Q: What does PBEsol give for a 4-atom Pt cluster adsorbed on Si(111) whose top Si atoms each carry one CH₃ (lowest form found, unreacted with the surface) (remark: the same calculation in r2SCAN+rVV10 missed its lab check; rests on an intact structure that is metastable against reacting with the surface)?
A: The excess energy per atom relative to the bulk metal is 2.77 eV and the fragmentation energy, N → 2 + 2 atoms, both fragments adsorbed is 3.97 eV.

Task: estimate the r2SCAN result for a free-standing 3.1 nm thick (111) film of Cu in Fm-3m (15 atomic layers, with 9 F atoms/nm² adsorbed in an ordered layer on the top face, 300 K, current along [10-1]) (remark: not checked against measurements).
Answer: ballistic conductance per unit width at E − E_F = -0.2 eV 34.9 G₀/nm, ballistic conductance per unit width at E − E_F = -0.1 eV 35.6 G₀/nm, ballistic conductance per unit width at E − E_F = +0.1 eV 35.5 G₀/nm and ballistic conductance per unit width at E − E_F = +0.2 eV 35.8 G₀/nm